DFT results

When an Ag1 Ge1 Sc1(11-20) slab [P-6m2] (film thickness 8.6 Å) is calculated with HSE06, the N(E) within ~0.2 eV of EF is 0.384 states/eV per atom.
When InSb5Te9 [P31m] is calculated with r2SCAN+D3(BJ), the average volume per atom is 33 Å3/atom.
We ran r2SCAN+D3(BJ) on an isolated sheet of As1 Cl1 Se1 [P6₃mc] (1-layer) and found that its E_form is -0.4 eV per atom.
We ran r2SCAN+D3(BJ)-ATM on the neutral Nᵢ defect in N6 Ti1 Zr5 [P-3m1] (supercell size: 36 atoms) and found that its N(E) within ~0.4 eV of EF is 0.310 states/eV per atom.
We ran r2SCAN on a C4 Ta2 Ti3(001) slab [C2/m] (film thickness 19.6 Å) and found that its mean nearest-neighbour distance is 2.099 angstrom, its film thickness (nucleus to nucleus) is 18.02 angstrom and its smallest interatomic separation is 2.017 angstrom.
We ran HSE06 on Cr substituting for V (site 2 of 2) in V3Mo8 [C2/m] (1 in 9) and found that its N(E) within ~0.4 eV of EF is 0.433 states/eV per atom.
We ran HISS+SOC on the (110) surface of CaMgLaAg [P4mm] (10.6 Å film) and found that its work function Φ is 3.0 eV.
When a Hf1 Mn1 Sb2(10-10) slab [P-3m1] (film thickness 13.7 Å) is calculated with HSE12 (remark: doubtful: it includes the strain energy of another functional's geometry), the surface energy is 0.8 J/m^2.
When Al1 Ir1 Li1 Nb1 [F-43m] is calculated with r2SCAN (remark: doubtful: the gap is so narrow that the bands may be inverted), the me* is 0.26 m₀.
We ran PBEsol on Sn substituting for Si in Fe3Si [Fm-3m] (1 in 8) and found that its N(E) within ~0.4 eV of EF is 0.898 states/eV per atom, its DOS spin polarization near EF is 11.31 % and its max. atomic spin moment ms is 2.556 μ_B.
When HfNi4Ga3 [P4/mmm] is calculated with PBEsol, the reflectivity at 589 nm is 48.28 %, the RI at 193 nm is 1.696 and the 193 nm extinction coefficient is 2.277.
When the Au(Al) defect in nickel(II) aluminate (NiAl₂O₄) [I4₁/amd] (1 in every 8 substituted) is calculated with PBEsol, the N(E) within ~0.4 eV of EF is 0.374 states/eV per atom, the DOS spin polarization near EF is -87.14 %, the net μ_spin per cell is 8 μ_B and the max. atomic spin moment ms is 1.584 μ_B.
When the neutral V(Nb) defect in Au2 Nb1 Zn3 [P4/mmm] (24-atom cell, μi = μi(pure element)) is calculated with r2SCAN, the formation energy is 1.9 eV.
We ran PBEsol on CaAg6Ga4 [P-6m2] and found that its N(E) within ~0.4 eV of EF is 0.350 states/eV per atom, its Voigt–Reuss–Hill shear modulus is 16.83 GPa, its Young's modulus (Voigt–Reuss–Hill average) is 47.45 GPa, its C11 is 117.5 GPa, its C12 is 95.95 GPa and its C13 is 62.17 GPa.
When the neutral V(Ga) defect (site 3 of 3) in Fe6 Ga6 Y1 [Immm] (supercell size: 26 atoms) is calculated with PBEsol, the N(E) within ~0.4 eV of EF is 0.655 states/eV per atom, the DOS spin polarization near EF is -27.87 %, the net μ_spin per cell is 21.45 μ_B and the max. atomic spin moment ms is 1.972 μ_B.
When Mn1 O6 Pb1 Te1 [P312] is calculated with r2SCAN+rVV10 (remark: not the ground state), the max. atomic spin moment ms is 2.797 μ_B.